Relaxed structures from a DFT study of these cases:
- N on O's site with added H near the interface of amorphous SiO2 on amorphous InGaZnO4
- N on O's site near the interface of amorphous SiO2 on amorphous InGaZnO4

They can include metastable forms and reference structures, such as a clean host or a free molecule. Learned potentials proposed many of the starting structures, and made any amorphous part.

A periodic cell (Ga20HIn20NO149Si35Zn20, charge +4, net moment 2 μB), relaxed in r2SCAN:
246
Lattice="11 0 0 0 11 0 0 0 26.3236" pbc="T T T"
O 6.862 4.537 0.085
Si 9.258 10.094 0.128
O 7.567 9.994 0.221
O 4.582 10.302 0.192
Zn 8.846 2.126 0.401
Zn 0.44 5.797 0.449
O 6.686 1.904 0.456
O 1.512 7.477 0.511
O 9.742 0.531 0.585
O 4.595 3.753 0.567
Ga 6.173 0.162 0.671
O 2.052 2.537 0.679
O 1.917 10.396 0.798
In 5.349 5.814 0.872
O 9.562 6.022 1.024
O 6.628 7.455 1.112
O 9.938 9.021 1.171
Ga 0.804 8.765 1.792
Zn 2.966 3.888 1.888
In 8.59 7.543 1.917
O 9.065 3.309 1.96
In 1.757 1.043 2.108
O 1.034 4.781 2.136
O 5.901 10.913 2.47
O 4.246 5.454 2.643
Zn 4.478 9.487 2.577
Ga 10.639 3.69 2.766
O 2.597 8.486 2.803
Zn 7.733 2.593 3.036
O 0.588 10.274 3.148
O 10.848 7.612 3.151
O 0.362 2.09 3.322
O 5.917 2.946 3.256
O 3.32 10.984 3.322
O 3.023 2.577 3.393
Zn 3.644 7.042 3.613
O 8.035 8.647 3.612
Zn 0.731 6.006 3.692
Zn 7.323 10.404 3.694
Ga 5.5 4.64 3.785
O 6.958 5.77 3.847
In 4.83 1.311 3.939
O 8.373 1.093 4.097
Ga 2.13 9.815 4.072
O 4.996 8.341 4.255
In 10.428 0.592 4.404
O 10.309 4.586 4.452
O 2.336 6.204 4.834
Zn 6.759 7.559 4.818
In 9.813 8.447 4.805
Ga 2.293 2.252 5.083
In 8.371 5.047 5.241
O 6.06 10.968 5.181
O 1.31 0.739 5.517
O 4.756 4.726 5.464
O 7.281 3.351 5.749
O 2.359 9.183 5.75
O 3.932 1.752 5.847
O 8.542 7.035 5.814
O 9.649 10.264 5.756
Zn 4.955 9.437 5.939
In 7.511 1.202 6.096
O 1.746 3.709 6.118
O 0.084 7.388 6.138
Ga 1.868 7.48 6.158
Zn 10.898 4.009 6.34
Ga 3.102 5.03 6.272
Ga 5.674 3.773 6.818
N 9.621 2.345 6.888
O 6.259 8.233 6.917
H 10.315 0.327 7.336
O 9.441 4.972 7.299
In 1.884 10.672 7.28
O 2.842 6.553 7.372
Ga 9.845 6.842 7.409
O 5.994 2.042 7.516
O 4.106 10.25 7.529
Ga 4.407 1.095 7.58
O 3.929 4.09 7.765
O 6.6 5.131 7.771
O 7.648 0.044 7.884
Ga 7.496 9.174 7.942
O 10.907 0.302 8.113
O 9.198 2.485 8.068
Zn 5.646 6.772 8.186
O 9.097 8.322 8.223
O 2.688 1.413 8.399
Ga 2.571 3.268 8.637
Ga 8.026 4.261 8.584
O 1.435 9.141 8.671
O 0.233 6.521 8.78
Zn 10.445 9.48 8.834
O 0.742 3.556 8.869
Ga 6.885 1.117 9.281
Zn 10.96 1.833 9.423
In 2.227 7.203 9.355
O 4.419 7.594 9.418
O 5.059 0.731 9.572
In 4.783 9.605 9.64
O 7.104 2.99 9.725
Ga 10.826 5.01 9.664
O 6.798 9.049 9.668
O 8.978 5.013 9.976
O 3.397 3.18 10.369
Zn 5.341 3.754 10.449
O 6.105 5.593 10.617
Zn 1.271 9.818 10.597
O 3.135 5.855 10.7
O 10.085 10.017 10.704
O 1.064 0.822 10.787
In 3.199 1.133 10.759
O 7.681 0.532 10.88
O 3.264 10.09 11.017
O 9.9 2.309 11.235
Ga 4.701 6.629 11.248
Ga 7.836 5.732 11.334
O 1.533 8.049 11.3
In 8.114 9.437 11.254
O 0.545 4.978 11.358
Zn 2.441 4.363 11.601
Ga 10.458 0.583 11.752
In 7.821 2.386 11.846
O 8.473 7.353 11.78
O 5.67 2.659 12.134
O 4.924 8.242 12.142
Zn 10.518 3.786 12.511
O 7.783 4.39 12.607
In 0.53 6.794 12.608
O 3.326 1.474 12.852
In 2.957 8.922 12.882
O 4.617 5.594 13.102
Si 4.911 1.716 13.3
O 7.522 9.455 13.332
O 9.987 10.867 13.33
O 5.729 0.372 13.474
O 2.354 4.339 13.554
O 10.289 5.44 13.616
O 10.468 8.256 13.641
O 2.385 6.95 13.656
Zn 8.618 7.728 13.736
Ga 5.867 8.679 13.684
O 1.446 10.042 13.708
O 0.076 2.498 13.877
In 6.086 4.278 13.943
O 8.388 1.92 13.954
Si 3.261 5.642 14.043
Si 10.917 9.757 14.101
Zn 7.495 0.197 14.263
In 2.224 2.43 14.409
O 6.753 7.22 14.426
O 4.762 2.747 14.533
O 4.305 9.101 14.614
Si 9.722 2.359 14.832
Si 9.959 5.303 15.206
O 9.386 3.821 15.441
O 3.665 5.573 15.59
O 8.846 6.45 15.569
O 6.653 4.929 15.747
O 10.415 9.833 15.653
Si 7.201 6.41 15.794
O 0.297 5.561 16.049
O 10.056 1.38 16.051
Si 4.269 9.681 16.163
O 5.595 10.606 16.236
O 2.069 2.027 16.31
O 8.022 10.865 16.387
O 2.947 10.534 16.473
Si 9.672 10.91 16.594
Si 3.732 5.07 17.149
O 6.801 7.243 17.099
O 4.472 3.656 17.161
O 4.464 8.48 17.2
Si 6.658 0.195 17.3
Si 2.596 0.901 17.324
O 6.424 1.783 17.454
Si 0.694 5.494 17.622
O 2.218 4.958 17.697
Si 5.441 7.443 17.974
O 3.946 1.319 18.128
Si 5.074 2.483 18.072
O 4.6 6.077 18.065
O 10.021 10.683 18.13
O 0.602 6.998 18.215
O 1.443 0.627 18.406
O 10.656 4.53 18.401
O 6.621 10.468 18.729
Si 10.977 0.62 19.071
O 10.209 2.038 19.106
O 5.94 8.028 19.397
O 5.454 3.075 19.524
O 2.617 8.108 19.542
Si 10.399 3.537 19.659
Si 1.168 7.389 19.675
Si 5.967 9.576 19.928
O 4.41 9.919 20.228
O 3.168 4.045 20.397
O 0.114 0.023 20.55
O 9.12 4.02 20.549
O 1.345 6.021 20.507
O 0.187 8.398 20.47
O 0.695 3.498 20.614
Si 4.731 3.872 20.723
Si 3.344 8.845 20.797
O 5.316 5.373 20.923
Si 1.793 4.576 21.041
Si 0.606 9.71 21.343
O 6.753 9.801 21.304
O 2.205 9.65 21.615
O 4.024 7.676 21.713
O 4.9 3.04 22.097
Si 8.802 3.984 22.134
Si 4.999 6.445 22.093
O 7.507 3.085 22.461
O 6.424 7.061 22.502
O 1.918 4.714 22.645
O 8.533 5.459 22.794
O 10.892 9.737 22.778
Si 6.793 10.423 22.813
O 6.094 0.875 22.883
O 10.138 3.459 22.89
O 8.873 8.085 22.863
Si 6.109 2.471 22.995
O 8.381 10.661 23.104
Si 7.863 6.88 23.167
O 4.344 5.607 23.354
Si 9.453 9.499 23.42
Si 2.899 5.047 23.866
O 6.103 9.486 23.926
O 5.812 2.916 24.537
Si 10.509 3.455 24.457
O 0.661 2.362 24.759
O 2.935 3.672 24.755
O 2.307 6.294 24.752
O 7.613 6.848 24.798
O 9.659 9.475 25.022
O 2.883 0.898 25.143
O 10.821 4.931 25.113
O 2.752 9.072 25.066
O 9.053 3.172 25.181
Si 2.165 2.369 25.373
In 6.24 8.388 25.583
In 8.677 5.242 25.675
Si 2.711 7.557 25.683
Si 3.023 10.452 25.901
Si 5.921 3.221 26.106
O 4.274 7.3 26.164

A periodic cell (Ga20HIn20NO149Si35Zn20, charge +2), relaxed in r2SCAN:
246
Lattice="11 0 0 0 11 0 0 0 26.3236" pbc="T T T"
O 6.866 4.569 0.046
Si 9.286 10.108 0.135
O 7.598 10.013 0.214
O 9.762 0.565 0.516
O 6.703 1.931 0.452
Zn 8.838 2.166 0.52
Zn 0.439 5.813 0.501
O 1.513 7.52 0.524
O 4.606 3.792 0.551
Ga 6.224 0.191 0.701
O 2.108 2.579 0.683
O 2.119 10.488 0.815
In 5.358 5.837 0.886
O 9.55 6.076 0.977
O 6.612 7.49 1.115
O 9.952 9.05 1.201
Zn 2.975 3.928 1.931
In 8.576 7.563 1.913
Ga 0.814 8.714 1.901
O 9.021 3.365 2.037
In 1.856 1.074 2.132
O 1.026 4.798 2.16
O 5.914 10.866 2.471
O 4.253 5.47 2.653
Zn 4.516 9.461 2.727
Ga 10.637 3.685 2.793
O 2.599 8.511 2.874
O 5.871 2.958 3.142
O 0.638 10.271 3.11
Zn 7.737 2.694 3.244
O 10.836 7.565 3.162
O 0.359 2.062 3.252
O 3.038 2.576 3.401
O 3.402 10.992 3.391
O 8.016 8.621 3.612
Zn 3.616 7.033 3.655
Zn 7.374 10.408 3.719
Ga 5.519 4.632 3.799
Zn 0.689 5.958 3.812
O 6.98 5.755 3.851
O 8.415 1.068 4.025
In 4.922 1.317 3.988
Ga 2.139 9.905 4.155
O 5.009 8.304 4.309
In 10.451 0.57 4.359
O 10.319 4.551 4.473
Zn 6.768 7.514 4.844
In 9.796 8.404 4.815
O 2.328 6.195 4.868
Ga 2.361 2.246 5.109
O 6.153 10.979 5.223
In 8.396 5.032 5.306
O 1.419 0.666 5.405
O 7.213 3.329 5.532
O 4.734 4.722 5.46
O 9.644 10.236 5.679
O 8.531 7.03 5.836
O 2.39 9.173 5.787
O 4.018 1.799 5.873
Zn 5.015 9.431 5.969
O 1.728 3.664 6.127
O 0.085 7.359 6.132
In 7.719 1.177 6.156
Ga 1.869 7.489 6.206
Ga 3.076 5.002 6.29
Zn 10.798 3.692 6.397
Ga 5.694 3.722 6.763
N 9.578 2.149 6.866
O 6.234 8.139 6.95
H 10.189 1.334 7.103
O 9.473 4.957 7.287
In 1.894 10.699 7.312
O 2.815 6.508 7.397
Ga 9.89 6.814 7.448
O 6.105 2.029 7.512
O 4.155 10.253 7.525
Ga 4.51 1.085 7.604
O 3.961 4.083 7.775
O 6.668 5.015 7.752
O 7.63 10.924 7.936
Ga 7.47 9.07 7.968
O 0.093 0.41 8.114
Zn 5.669 6.636 8.227
O 9.131 8.33 8.217
O 9.098 2.448 8.251
O 2.798 1.422 8.404
Ga 8.114 4.082 8.549
Zn 10.299 9.774 8.54
Ga 2.599 3.259 8.644
O 1.427 9.072 8.589
O 0.225 6.492 8.817
O 0.79 3.548 8.904
Ga 6.965 1.096 9.287
Zn 10.869 1.845 9.374
In 2.2 7.21 9.354
O 4.426 7.551 9.403
O 5.121 0.699 9.588
In 4.795 9.575 9.61
Ga 10.815 4.962 9.656
O 6.791 8.926 9.703
O 7.056 2.962 9.814
O 8.97 4.954 9.967
O 3.418 3.171 10.399
Zn 5.339 3.723 10.446
Zn 1.172 9.822 10.425
O 6.083 5.59 10.608
O 10.086 10.05 10.607
In 3.184 1.1 10.722
O 3.092 5.887 10.733
O 1.069 0.84 10.836
O 7.715 0.506 10.92
O 3.22 10.052 10.928
Ga 4.685 6.644 11.222
In 8.175 9.388 11.184
O 9.899 2.322 11.29
Ga 7.835 5.7 11.288
O 1.46 8.091 11.293
O 0.526 4.972 11.364
Zn 2.415 4.357 11.578
Ga 10.447 0.57 11.714
In 7.83 2.408 11.826
O 8.537 7.298 11.76
O 4.872 8.256 12.133
O 5.678 2.626 12.213
Zn 10.551 3.76 12.528
O 7.744 4.405 12.611
In 0.457 6.805 12.556
O 3.341 1.371 12.847
In 2.878 8.923 12.807
O 4.585 5.588 13.104
O 7.527 9.427 13.249
Si 4.91 1.631 13.323
O 9.96 10.848 13.307
O 5.746 0.289 13.497
O 2.347 4.304 13.542
O 10.284 5.42 13.623
O 2.326 6.932 13.623
Ga 5.816 8.789 13.641
Zn 8.563 7.711 13.702
O 10.428 8.245 13.668
O 1.422 10.026 13.762
O 0.084 2.502 13.935
In 6.019 4.222 13.894
O 8.393 1.936 13.967
Si 3.215 5.639 14.017
Zn 7.613 0.173 14.1
Si 10.886 9.747 14.105
In 2.255 2.389 14.385
O 6.677 7.316 14.439
O 4.711 2.655 14.564
O 4.229 9.132 14.583
Si 9.716 2.374 14.856
Si 9.911 5.311 15.197
O 9.354 3.829 15.47
O 8.772 6.446 15.518
O 3.589 5.575 15.58
O 6.566 4.95 15.678
Si 7.123 6.428 15.742
O 10.376 9.85 15.659
O 10.018 1.397 16.09
O 0.22 5.593 16.079
Si 4.212 9.676 16.135
O 5.532 10.604 16.231
O 2.042 2.016 16.297
O 7.989 10.855 16.377
O 2.897 10.518 16.509
Si 9.63 10.919 16.599
Si 3.678 5.072 17.129
O 6.761 7.2 17.102
O 4.432 3.665 17.156
O 4.425 8.46 17.157
Si 6.62 0.196 17.255
Si 2.559 0.904 17.324
O 6.384 1.786 17.421
Si 0.651 5.5 17.634
O 2.167 4.941 17.694
Si 5.396 7.436 17.949
O 3.909 1.327 18.13
Si 5.042 2.484 18.05
O 4.534 6.081 18.059
O 9.982 10.701 18.142
O 0.594 7.008 18.227
O 1.406 0.658 18.42
O 10.621 4.548 18.444
O 6.598 10.48 18.695
Si 10.941 0.63 19.085
O 10.177 2.051 19.163
O 5.896 8.042 19.366
O 5.443 3.069 19.504
O 2.623 8.138 19.533
Si 10.376 3.555 19.703
Si 1.188 7.394 19.673
Si 5.962 9.59 19.897
O 4.414 9.949 20.233
O 3.15 3.973 20.411
O 1.404 6.02 20.482
O 0.203 8.381 20.489
O 0.092 0.007 20.554
O 9.115 4.051 20.611
O 0.675 3.519 20.65
Si 4.723 3.847 20.717
Si 3.354 8.866 20.792
O 5.261 5.367 20.895
Si 1.804 4.574 21.051
O 6.782 9.82 21.252
Si 0.608 9.705 21.352
O 2.21 9.667 21.609
O 4.039 7.696 21.698
O 4.932 3.024 22.087
Si 5.005 6.451 22.069
Si 8.814 3.985 22.203
O 6.463 7.023 22.411
O 7.525 3.068 22.496
O 1.935 4.763 22.645
O 10.909 9.717 22.791
Si 6.822 10.403 22.781
O 6.118 0.854 22.889
O 10.15 3.455 22.943
O 8.533 5.444 22.901
O 8.895 8.063 22.868
Si 6.121 2.451 23.013
O 8.409 10.643 23.078
Si 7.846 6.893 23.193
O 4.359 5.641 23.348
Si 9.467 9.479 23.434
O 6.16 9.398 23.836
Si 2.904 5.11 23.875
O 5.805 2.907 24.54
Si 10.536 3.463 24.515
O 2.313 6.375 24.727
O 0.708 2.382 24.776
O 2.948 3.74 24.758
O 7.557 6.889 24.805
O 9.673 9.456 25.031
O 2.961 0.968 25.103
O 10.858 4.95 25.132
O 2.774 9.126 25.062
O 9.094 3.182 25.254
Si 2.216 2.416 25.386
In 8.679 5.272 25.644
In 6.185 8.47 25.615
Si 2.709 7.618 25.697
Si 3.128 10.518 25.864
Si 5.933 3.242 26.11
O 4.261 7.332 26.182
O 4.734 10.332 26.313

A periodic cell (Ga20HIn20NO149Si35Zn20), relaxed in r2SCAN:
246
Lattice="11 0 0 0 11 0 0 0 26.3236" pbc="T T T"
Si 9.256 10.15 0.124
O 7.562 10.015 0.238
O 4.641 10.317 0.28
O 9.672 0.635 0.422
O 6.673 1.941 0.429
O 1.552 7.521 0.539
O 4.623 3.814 0.578
Zn 0.437 5.862 0.594
Zn 8.78 2.229 0.744
Ga 6.24 0.221 0.813
O 2.206 2.622 0.758
O 1.888 10.451 0.756
In 5.393 5.818 0.949
O 9.543 6.109 1.058
O 6.693 7.459 1.179
O 9.975 9.139 1.202
Ga 0.897 8.845 1.897
In 8.659 7.659 2.021
In 1.714 1.097 2.103
Zn 2.864 3.991 2.111
O 0.948 4.816 2.23
O 8.791 3.39 2.276
Zn 4.549 9.534 2.537
O 6.033 10.979 2.596
O 4.244 5.492 2.695
O 2.634 8.605 2.813
O 0.052 2.002 2.907
Ga 10.498 3.747 2.868
O 3.413 0.096 3.031
O 10.856 7.629 3.132
O 5.844 3.019 3.229
O 0.722 10.37 3.212
Zn 7.689 2.607 3.624
O 2.778 2.66 3.607
Zn 3.586 7.14 3.675
Ga 5.54 4.713 3.836
O 8.13 8.74 3.771
In 4.709 1.435 3.947
O 7.071 5.754 3.94
Zn 0.68 6.022 3.91
O 5.12 8.337 4.069
Zn 7.127 10.383 4.095
Ga 2.312 10.02 4.178
In 10.461 0.651 4.421
O 8.371 0.912 4.44
O 10.276 4.659 4.518
Zn 6.785 7.52 4.815
O 2.359 6.22 4.853
In 9.942 8.373 4.886
Ga 2.127 2.304 5.331
O 5.67 0.036 5.379
O 2.494 0.464 5.492
O 4.899 4.986 5.542
In 8.353 5.092 5.516
O 7.298 3.219 5.636
O 2.76 8.968 5.635
N 0.226 2.032 5.83
O 10.777 10.019 5.779
O 4.391 2.364 5.872
Zn 4.805 9.196 5.923
O 8.596 7.144 5.989
O 0.207 7.136 6.124
Ga 3.185 5.166 6.158
In 7.833 1.295 6.509
O 2.036 3.804 6.543
Zn 10.913 3.823 6.453
Ga 1.908 7.634 6.521
H 0.299 1.489 6.692
Ga 5.601 3.63 6.742
O 6.125 7.91 6.789
Ga 4.59 0.869 7.006
O 8.175 10.312 6.995
O 9.56 4.921 7.313
O 3.145 6.537 7.39
In 2.052 10.582 7.37
O 6.755 4.947 7.609
Ga 10.058 6.772 7.554
Zn 10.029 10.014 7.612
O 4.264 10.133 7.63
Ga 7.526 8.724 7.713
O 6.129 1.645 7.75
Zn 5.362 6.514 8.023
O 3.005 1.363 8.075
O 8.857 2.327 8.078
O 4.25 4.106 8.074
O 1.606 8.693 8.195
Ga 2.622 3.116 8.445
O 9.27 8.263 8.364
O 0.299 0.156 8.495
Ga 8.053 3.959 8.551
O 0.433 6.243 8.78
O 0.726 3.279 8.87
Zn 10.402 1.772 9.164
In 2.347 6.987 9.414
O 6.858 9.113 9.404
O 4.454 7.54 9.474
Ga 6.499 1.326 9.561
Ga 10.873 4.737 9.62
In 4.75 9.546 9.69
O 6.792 3.165 9.868
Zn 5.027 4.151 9.942
O 9.021 4.794 9.92
Zn 0.94 9.583 9.998
O 5.039 0.502 10.229
O 3.289 3.017 10.292
O 7.851 0.644 10.588
O 3.398 5.613 10.648
O 6.23 5.806 10.591
In 8.395 9.516 10.731
O 2.783 10.055 10.729
O 10.353 10.232 10.874
In 3.177 1.075 11.01
O 1.383 7.937 11.109
O 9.927 2.302 11.219
Ga 7.967 5.707 11.213
O 0.555 4.921 11.329
Ga 4.786 6.666 11.344
Zn 2.397 4.215 11.517
O 8.97 7.195 11.608
In 7.871 2.514 11.725
Ga 10.699 0.722 11.929
O 1.344 1.516 12.017
O 4.767 8.431 12.027
O 5.841 2.412 12.318
In 0.191 6.818 12.383
Zn 10.603 3.742 12.534
O 7.801 4.465 12.573
In 2.711 8.868 12.705
O 7.571 9.422 12.657
O 3.67 1.082 13.1
O 4.616 5.64 13.098
O 2.232 6.81 13.405
Zn 8.508 7.861 13.444
Si 5.196 1.482 13.523
O 2.482 4.121 13.463
Ga 5.776 9.152 13.479
O 9.953 10.931 13.455
O 10.287 5.399 13.641
O 5.996 0.065 13.678
Zn 7.954 0.084 13.666
O 10.393 8.28 13.714
In 6.08 4.159 13.84
O 1.374 10.036 13.784
O 8.294 1.986 13.905
Si 3.162 5.567 13.909
In 1.994 2.045 14.018
O 10.883 2.585 14.044
Si 10.853 9.754 14.196
O 6.731 7.762 14.382
O 4.116 9.18 14.492
O 5.208 2.502 14.752
Si 9.507 2.452 14.908
Si 9.78 5.362 15.175
O 8.686 6.556 15.411
O 9.108 3.92 15.479
O 6.364 5.288 15.473
O 3.424 5.606 15.502
Si 7.045 6.7 15.599
O 10.366 9.904 15.748
O 2.1 2.005 16.003
O 9.773 1.455 16.147
O 0.048 5.58 16.14
Si 4.08 9.662 16.059
O 5.395 10.572 16.287
O 2.767 10.498 16.475
O 7.908 10.73 16.494
Si 9.518 10.94 16.657
Si 3.605 5.087 17.028
O 6.671 7.372 17.019
Si 2.487 0.967 17.145
O 4.401 3.703 17.061
O 4.234 8.424 17.076
Si 6.522 0.161 17.259
O 6.329 1.763 17.41
Si 0.582 5.471 17.647
O 2.111 4.941 17.664
Si 4.973 2.5 17.947
Si 5.282 7.473 17.857
O 3.805 1.381 18.013
O 4.486 6.079 17.968
O 1.292 0.87 18.23
O 9.937 10.734 18.193
O 0.525 6.973 18.268
O 10.609 4.513 18.524
O 6.467 10.523 18.749
Si 10.937 0.678 19.057
O 10.104 2.045 19.291
O 5.747 8.06 19.306
O 5.348 3.08 19.422
O 2.556 8.08 19.586
Si 1.104 7.368 19.712
Si 10.364 3.545 19.796
Si 5.842 9.583 19.899
O 4.3 9.935 20.281
O 3.134 4.061 20.441
O 0.274 0.017 20.482
O 0.127 8.389 20.5
O 1.282 6.015 20.567
O 0.677 3.486 20.73
Si 4.712 3.858 20.67
O 9.132 4.067 20.732
Si 3.302 8.798 20.839
O 5.316 5.353 20.874
Si 1.774 4.586 21.108
Si 0.588 9.702 21.349
O 6.65 9.744 21.284
O 4.046 7.64 21.71
O 2.161 9.539 21.714
O 4.948 3.013 22.026
Si 5.033 6.41 22.066
Si 8.818 3.953 22.316
O 6.478 6.999 22.441
O 7.528 3.025 22.567
O 1.929 4.762 22.7
O 10.817 9.813 22.747
Si 6.713 10.364 22.799
O 6.04 0.833 22.873
O 8.902 8.044 22.863
Si 6.085 2.431 23.01
O 8.526 5.414 23.01
O 10.134 3.418 23.084
O 8.304 10.606 23.067
Si 7.856 6.883 23.234
O 4.393 5.58 23.331
Si 9.407 9.49 23.424
Si 2.941 5.092 23.9
O 6.063 9.407 23.912
O 5.738 2.886 24.527
Si 10.559 3.478 24.654
O 2.394 6.373 24.745
O 2.995 3.721 24.773
O 7.587 6.938 24.843
O 0.748 2.408 24.893
O 9.619 9.469 25.019
O 2.847 9.115 25.109
O 2.99 0.958 25.21
O 10.892 4.993 25.196
Si 2.27 2.433 25.467
O 9.152 3.222 25.451
In 8.696 5.316 25.718
Si 2.762 7.602 25.739
In 6.226 8.451 25.685
Si 3.078 10.496 25.965
Si 5.912 3.252 26.094
O 4.317 7.325 26.232
O 6.849 4.59 26.283

A periodic cell (Ga20HIn20NO149Si35Zn20), relaxed in r2SCAN:
246
Lattice="11 0 0 0 11 0 0 0 26.3236" pbc="T T T"
Si 9.313 10.112 0.107
O 7.623 10.008 0.184
O 9.77 0.586 0.415
O 6.726 1.934 0.433
O 1.544 7.526 0.524
Zn 8.863 2.187 0.617
O 4.645 3.798 0.569
Zn 0.454 5.823 0.582
Ga 6.273 0.194 0.727
O 2.193 2.566 0.713
O 2.145 10.487 0.807
In 5.402 5.834 0.939
O 9.552 6.077 0.983
O 6.653 7.495 1.15
O 9.991 9.076 1.186
In 8.633 7.6 1.924
Ga 0.896 8.737 1.929
Zn 2.978 3.937 1.998
In 1.907 1.057 2.171
O 9.012 3.33 2.159
O 1.052 4.792 2.201
O 5.993 10.8 2.476
O 4.291 5.45 2.69
Zn 4.567 9.413 2.723
Ga 10.666 3.672 2.854
O 2.678 8.502 2.861
O 10.92 7.512 3.107
O 0.708 10.279 3.133
O 0.388 2.033 3.184
O 5.951 2.894 3.172
O 3.48 10.983 3.341
Zn 7.812 2.524 3.398
O 3.089 2.596 3.468
O 8.132 8.568 3.696
Ga 5.537 4.562 3.816
Zn 3.634 7.027 3.761
Zn 7.346 10.302 3.842
O 7.006 5.671 3.932
Zn 0.768 5.946 3.939
In 5.012 1.247 4.022
O 8.474 0.853 4.095
Ga 2.21 9.915 4.181
O 5.107 8.251 4.274
In 10.57 0.643 4.529
O 10.356 4.564 4.508
In 9.933 8.24 4.814
Zn 6.808 7.431 4.898
O 2.395 6.175 4.956
Ga 2.525 2.255 5.199
O 6.134 10.918 5.279
O 1.722 0.599 5.39
In 8.412 4.962 5.38
O 4.746 4.644 5.479
O 7.249 3.215 5.587
O 2.604 9.069 5.731
O 10.508 9.917 5.786
O 4.234 1.935 5.925
O 8.586 6.985 5.88
Zn 5.005 9.347 5.974
O 0.174 7.064 6.109
N 10.058 1.859 6.203
In 7.946 1.288 6.331
O 1.845 3.597 6.331
Ga 3.13 5.024 6.311
Zn 10.811 3.622 6.416
Ga 1.87 7.582 6.527
Ga 5.628 3.552 6.744
H 10.529 1.333 6.938
O 6.197 7.965 6.948
O 9.429 4.835 7.336
In 1.91 10.565 7.269
O 2.977 6.441 7.463
Ga 9.957 6.704 7.491
Ga 4.499 0.989 7.642
O 6.132 1.865 7.599
O 4.227 10.17 7.572
O 8.053 10.584 7.558
O 6.572 4.94 7.707
Zn 9.948 9.983 7.659
O 3.983 3.941 7.92
Ga 7.479 8.87 7.903
O 2.733 1.288 8.205
O 1.549 8.708 8.212
O 9.197 8.212 8.288
Ga 2.366 3.058 8.448
Zn 5.672 6.626 8.382
O 0.218 0.137 8.542
O 8.5 2.258 8.535
Ga 7.952 4.056 8.625
O 0.535 3.288 8.811
O 0.335 6.268 8.778
Zn 10.252 1.735 9.21
Ga 6.822 1.465 9.368
In 2.286 7.006 9.413
O 4.357 7.631 9.497
Ga 10.775 4.778 9.621
O 6.812 9.045 9.631
O 5.028 0.725 9.674
In 4.741 9.623 9.704
Zn 4.83 4.109 9.829
O 6.604 3.293 9.946
O 8.948 4.876 9.979
Zn 0.905 9.648 9.979
O 3.118 3.039 10.254
O 6.283 6.093 10.466
O 3.467 5.576 10.585
O 2.842 10.117 10.74
O 7.661 0.663 10.812
In 8.345 9.598 10.905
O 10.315 10.287 10.922
In 3.176 1.124 10.964
O 1.379 8.004 11.112
O 9.826 2.351 11.287
O 0.53 4.971 11.308
Ga 7.924 5.821 11.253
Ga 4.775 6.727 11.327
Zn 2.365 4.283 11.525
O 8.969 7.276 11.683
In 7.749 2.599 11.775
Ga 10.643 0.787 11.975
O 1.303 1.56 11.99
O 4.75 8.481 12.058
O 5.729 2.463 12.368
In 0.148 6.884 12.37
Zn 10.576 3.78 12.519
O 7.651 4.568 12.586
In 2.699 8.925 12.721
O 7.575 9.448 12.839
O 3.615 1.069 13.058
O 4.582 5.69 13.081
O 2.2 6.848 13.393
Si 5.114 1.496 13.55
O 2.46 4.158 13.46
Ga 5.751 9.16 13.533
O 9.916 10.982 13.503
O 10.252 5.434 13.621
Zn 8.508 7.868 13.559
O 5.934 0.095 13.684
Zn 7.899 0.153 13.784
O 10.407 8.323 13.759
O 1.357 10.113 13.779
In 5.968 4.175 13.878
Si 3.131 5.611 13.902
In 1.951 2.055 13.995
O 8.238 2.061 13.955
O 10.849 2.626 14.044
Si 10.844 9.81 14.218
O 6.637 7.71 14.398
O 4.077 9.195 14.519
O 5.079 2.504 14.788
Si 9.483 2.506 14.926
Si 9.769 5.409 15.164
O 8.65 6.59 15.387
O 9.116 3.974 15.512
O 6.358 5.245 15.528
O 3.425 5.635 15.492
Si 6.998 6.679 15.615
O 10.386 9.957 15.781
O 2.073 2.009 15.978
O 0.038 5.665 16.115
Si 4.055 9.68 16.082
O 9.759 1.507 16.162
O 5.376 10.59 16.278
O 7.896 10.775 16.436
O 2.74 10.508 16.5
Si 9.506 10.989 16.66
Si 3.588 5.111 17.023
O 6.658 7.361 17.037
Si 2.456 0.99 17.14
O 4.382 3.729 17.072
O 4.234 8.45 17.1
Si 6.512 0.184 17.234
O 6.306 1.78 17.396
O 2.086 4.954 17.634
Si 0.573 5.522 17.622
Si 4.952 2.516 17.944
Si 5.272 7.486 17.875
O 3.775 1.406 18.006
O 4.454 6.103 17.976
O 1.251 0.905 18.216
O 0.561 7.02 18.25
O 9.88 10.789 18.207
O 10.579 4.577 18.49
O 6.493 10.522 18.711
Si 10.901 0.726 19.058
O 10.079 2.101 19.279
O 5.756 8.072 19.317
O 5.343 3.077 19.422
O 2.598 8.132 19.569
Si 1.152 7.408 19.69
Si 10.338 3.609 19.764
Si 5.882 9.603 19.886
O 4.352 9.972 20.294
O 3.122 4.022 20.437
O 0.249 0.06 20.479
O 1.347 6.055 20.539
O 0.165 8.425 20.471
O 0.653 3.549 20.689
Si 4.703 3.852 20.671
O 9.108 4.139 20.701
Si 3.333 8.844 20.833
O 5.271 5.364 20.856
Si 1.778 4.608 21.087
O 6.731 9.783 21.24
Si 0.607 9.741 21.325
O 4.052 7.674 21.711
O 2.185 9.606 21.679
O 4.961 3.021 22.033
Si 5.022 6.425 22.052
Si 8.82 3.986 22.287
O 6.488 6.98 22.396
O 7.54 3.046 22.538
O 1.925 4.775 22.681
O 10.845 9.807 22.727
O 8.905 8.05 22.85
Si 6.765 10.374 22.769
O 6.081 0.839 22.866
Si 6.109 2.438 23.004
O 10.16 3.447 23.01
O 8.531 5.426 23.034
O 8.349 10.62 23.077
Si 7.846 6.903 23.226
O 4.382 5.602 23.323
Si 9.441 9.486 23.414
O 6.113 9.365 23.825
Si 2.93 5.105 23.889
O 5.78 2.889 24.529
Si 10.574 3.47 24.583
O 2.372 6.385 24.73
O 0.75 2.391 24.822
O 2.985 3.736 24.766
O 7.56 6.947 24.831
O 9.689 9.441 25.001
O 2.998 0.966 25.103
O 2.828 9.122 25.069
O 10.908 4.965 25.17
O 9.142 3.197 25.335
Si 2.264 2.415 25.42
In 8.703 5.297 25.637
In 6.184 8.489 25.648
Si 2.75 7.617 25.717
Si 3.167 10.519 25.874
Si 5.95 3.245 26.1
O 4.3 7.326 26.21
O 6.878 4.585 26.311
O 4.775 10.342 26.317
